formula  system  functional  remark  result
interstitial B at the Σ5 (310)[001] symmetric tilt grain boundary in bcc Mo  one B atom per 0.31 nm² of boundary, pulled along its normal at 0 K with the lateral lattice held, 52-site bicrystal 5.2 Å across at its narrowest with boundaries 13 Å apart  r2SCAN  -  mean lateral stress (at the highest normal stress, tension positive) 17.2 GPa; shear stress on the boundary plane (at the highest normal stress) 0.7 GPa
chlorine incorporated in place of oxygen in an amorphous oxide of In, Ga and Zn in the atomic ratio 2:3:1  at an O site originally bonded to Ga at 1.83 Å, In at 2.01 Å, In at 2.33 Å, Fermi level at the conduction band minimum, against ½Cl2 and ½O2  HISS  a learned potential made the glass; not checked against measurements; one site in one model; the ion has left its site, so it's more like an interstitial near a neutral vacancy  defect formation energy, q = -1 2.43 eV